First-principles data

## AlAgSiSe4 (I-4), neutral Se vacancy
r2SCAN results
change of the net moment by a vacancy: 0.00 μB